Calculated properties

crystal  system  method  remark  result
V_O point defect at the 180° DW on (100) in o-Hf0.5Zr0.5O2 (Pca2_1)  tetragonal distortion pattern retained, polar layers in registry, alternating cation planes along [001], q = 0, defect at fractional coordinates (0.25, 0.75, 0.25) of the nonpolar parent, 3-coordinate O site, 51 Å² of wall per defect  r2SCAN on r2SCAN+rVV10 geometries  not checked against measurements; the wall slides freely from some places; the fixed cell favours places midway through a step  defect binding energy at the domain wall, where positive values favor binding 0.133 eV
Sc_Al + O_N complex at the (21-30)-plane 180° domain wall in wurtzite AlN  IDB*, kink density 1 per 2.5 cells, wall displacement via kink migration, defect charge state q = +1, located at (0.333, 0.667, 0) and (-0.333, 0.333, 0) in the non-polar reference (parent) cell, wall coverage one per 123 Å²  r2SCAN+rVV10  not checked against measurements; uncorrected for its images' field, which can attract the wall  defect binding energy at the domain wall, where positive values favor binding 0.209 eV; unsigned energy difference of the defect between the two domains 0.000 eV
V_O point defect at the 180° DW on (010) in o-HfO2 (Pca2_1)  DW: locally Pbca (tetragonal pattern inverted, polar layers in register), charge: 0, defect position in nonpolar parent cell: (0.25, 0.75, 0.25), site: 3-fold O, DW area per defect: 53 Å²  HSE06 on r2SCAN+rVV10 geometries  not checked against measurements  defect binding energy at the domain wall, where positive values favor binding 0.011 eV; unsigned energy difference of the defect between the two domains 0.001 eV
substitutional Fe_Ti at the 180° domain boundary on (100) in tetragonal PbTiO3  under SrTiO3 epitaxial constraint on a and b, charge state -1, defect at (0.5, 0.5, 0.5) in paraelectric-cell coordinates, wall area per defect 65 Å²  r2SCAN on r2SCAN+rVV10 geometries  not checked against measurements; uncorrected for its images' field, which can attract the wall  defect binding energy at the domain wall, where positive values favor binding 0.063 eV; unsigned energy difference of the defect between the two domains 0.001 eV